First-principles data

Ca2RhF8 (C2/m, no. 12); GGA-PBEsol; electronic density of states near the Fermi level (within about 0.4 eV) 0.355 states/eV per atom; near-EF spin polarization -68.49 %; largest on-site spin moment 0.555 Bohr magnetons
Au3Cu4InSn8 (P3m1), neutral Cu vacancy (site 2 of 4), 48-atom cell; r²SCAN; electronic density of states near the Fermi level (within about 0.4 eV) 0.401 states/eV per atom
In (indium) (I4/mmm, no. 139), vanadium at a substitutional site, 1 out of 32; GGA-PBEsol; electronic density of states near the Fermi level (within about 0.4 eV) 0.483 states/eV per atom; near-EF spin polarization 7.54 %; M_tot per cell 2.767 Bohr magnetons; largest on-site spin moment 2.794 Bohr magnetons
Sc5Te2 (Cmcm, no. 63), V_{Sc}× (site 2 of 5), 28-atom host supercell; SG4; electronic density of states near the Fermi level (within about 0.4 eV) 1.015 states/eV per atom
MgSc2RuC (P4/mmm, no. 123); HISS; electronic density of states near the Fermi level (within about 0.4 eV) 0.204 states/eV per atom
TiNi4Al5 (P4/mmm, no. 123); HSE; electronic density of states near the Fermi level (within about 0.4 eV) 0.353 states/eV per atom
V2Nb3Ta2C7 (R3m), Ge substituting for C (site 6 of 7), 4.76% Ge; r²SCAN; electronic density of states near the Fermi level (within about 0.4 eV) 0.423 states/eV per atom
Co6HfZr2Si6 (Fmmm); r²SCAN; electronic density of states near the Fermi level (within about 0.4 eV) 0.489 states/eV per atom